r2SCAN run on AlAu₆Ag₁₂ [R3̄, rhombohedral], Au-197 Moessbauer spectrometry finished: quadrupolar splitting for Au = 1.27 mm/s, V_zz(Au) = 11.2 ×10²¹ V/m², asymmetry parameter of the electric field gradient at Au = 0.63
r²SCAN+rVV10 with HSE06 band edges run on Sr₃GeO [Pnma, orthorhombic], O-site N, at the defect's most favorable μ limit (remark: Its formation energy is below zero at every Fermi level, so either the crystal takes up this defect in bulk, or a competing phase that would limit it isn't listed) finished: defect formation energy of the 0 charge state for E_F at the valence band edge = -0.20 eV, defect formation energy of the -1 charge state for E_F at the valence band edge = -0.20 eV